Computed values

AM05 predicts that Sr2ScLaIr (space group P4/mmm) has an enthalpy of formation of 0.14 eV per atom.

HSE gives SrCuGaN (space group P4/nmm) (remark: doubtful: it includes the strain energy of another functional's geometry) an enthalpy of formation of -0.38 eV per atom.